Q: What does PET-OMat-S (machine-learned potential) give for AlNi₃Pt₄ [I4/mmm, no. 139]?
A: The Hill shear modulus is 79.98 GPa, the Young's modulus (Voigt–Reuss–Hill average) is 212.5 GPa, the highest Γ-point phonon frequency of the simulation cell is 284.2 cm-1, the ν (Hill average) is 0.329, the polycrystalline longitudinal sound velocity is 4.558 km s⁻¹ and the speed of sound (shear waves, polycrystal) is 2.303 km s⁻¹.

Q: What does r2SCAN give for FeCu₂Al₄ [I4/mmm, no. 139]?
A: The lowest zone-center optical phonon frequency (negative if imaginary) is 123.1 cm-1.

Q: What does SCAN give for AgYSn₂ [P4/mmm, no. 123]?
A: The DOS within ~0.2 eV of EF is 0.421 states/eV per atom.

Q: What does HLE16 give for SrAg2Te2 [P-3m1]?
A: The ⟨ε∞⟩ is 6.084 and the n∞ (orientational average) is 2.466.

Q: What does QSGW give for Na3As-type sodium antimonide?
A: The computed lowest direct bandgap is 1.653 eV.
In experiments on it, the band gap is 1.1 eV (hexagonal, Na3As type, n-type).

Q: What does r2SCAN give for Ca₃Zn₃BiSb₂H₃ [R3, no. 146]?
A: The length of lattice vector a is 7.554 angstrom, the unit-cell parameter c is 14.56 angstrom, the crystallographic density Dx is 5.345 g cm⁻³ and the mean nearest-neighbour distance is 2.120 angstrom.

Q: What does r2SCAN give for Fe2Rh4SnPb [Cmmm]?
A: The average volume per atom is 15.3 Å3/atom.

Q: What does MS2 give for ordered GeS₀.₂₅Se₀.₂₅Te₀.₅ [R3m, no. 160] (external pressure of 1.5 GPa)?
A: The average volume per atom is 22.8 Å3/atom.

Q: What does HSE06 give for ordered Sr₀.₅Ca₀.₅Se₂ [P2/c, no. 13] (remark: without LO-TO splitting)?
A: The highest optical phonon frequency at Γ is 259 cm-1.

Task: estimate the MACE-MPA-0 (machine-learned potential) result for ordered Mg₀.₂₅Cd₀.₇₅Se₀.₇₅Te₀.₂₅ [P3m1, no. 156] (remark: without LO-TO splitting).
Answer: highest optical phonon frequency at Γ 268 cm-1

Task: estimate the DD-r²SCANH result for rhombohedral lithium niobate [R3c, no. 161] (uniaxial [0001] strain of +2.4%, laterally clamped).
Answer: computed lowest direct bandgap 5.786 eV
When unstrained LiNbO3 (R3c) is measured, the smallest direct gap is 4.3 eV (single crystal, 298 K, direct transition).

Task: estimate the r2SCAN result for TiPtSi [F-43m] (+1% biaxial strain in the (001) plane, other dimensions held).
Answer: mean nearest-neighbour distance 2.559 angstrom, minimum distance from Pt to its nearest neighbors 2.559 angstrom and first-shell Pt bond distance (max.) 2.559 angstrom